Simulation summary

We ran r2SCAN ΔSCF on r2SCAN+rVV10 geometries on a Cu atom (in C5H7CuO2; bonded to 2 O, and to 3 Ir of the surface) of the adsorbed product of the step Cu(acac)2 → Cu(acac)* + acac* on bare Ir(111) slab (adsorbed at a surface density of 0.98 × 10¹⁴ per cm²) (remark: not checked against measurements; the product may have lower forms; less sure for a transition metal in a compound) and found that its core-level Cu 2p3/2 binding-energy shift (relative to Cu bonded to 2 O and 2 C in gaseous Cu(hfac)(vtms), after adding the adsorbate-free surface's work function) is -2.48 eV, its initial-state part of the Cu 2p3/2 shift (relative to Cu bonded to 2 O and 2 C in gaseous Cu(hfac)(vtms), after adding the adsorbate-free surface's work function) is 0.92 eV and its final-state (screening) part of the Cu 2p3/2 shift (relative to Cu bonded to 2 O and 2 C in gaseous Cu(hfac)(vtms), after adding the adsorbate-free surface's work function) is -3.40 eV.